Calculations on Y3ScO6 (Cmc2_1, No. 36) with DFT-r2SCAN yield a one-dimensional rms displacement of Y atoms at 298 K of 0.067 Å, a one-dimensional rms displacement of Sc atoms at 298 K of 0.069 Å and a one-dimensional rms displacement of O atoms at 298 K of 0.080 Å.